At the GGA-PBEsol level, the band of the Si-O stretch of OH bonded to Si (mixed with the motion of the slab's own bonds; the lower in wavenumber of 2 such; one mode per cell) at the reacting site before the step O-H* + SiMe3Cl → O-SiMe2Cl* + CH4 on OH-terminated amorphous SiO<sub>2</sub> (4.1 OH nm⁻²) (computational cell 1.5 nm² in area) (remark: not checked against measurements; one small patch, and a learned potential made the glass; less sure, as it couples to atoms that were held; rough, from few k-points) shows an infrared intensity (per cell, summed over both in-plane directions) of 77 km/mol.